Calculations on dichlorodimethylsilane adsorbed on amorphous SiO2 with 4.1 OH per nm² (1.45 nm² cell) with transition-state theory on HSE06-D3(BJ)//r2SCAN+rVV10 (remark: not checked against measurements; one patch of a glass that a learned potential made; the slab has a lower form) yield a Arrhenius activation energy of molecular desorption (250 °C) of 0.82 eV, a log10 of the rate constant of molecular desorption in s⁻¹ (150 °C) of 6.5, a log10 of the rate constant of molecular desorption in s⁻¹ (250 °C) of 8.4, a log10 of the rate constant of molecular desorption in s⁻¹ (350 °C) of 9.6 and a log10 of the rate constant of molecular desorption in s⁻¹ (450 °C) of 10.5.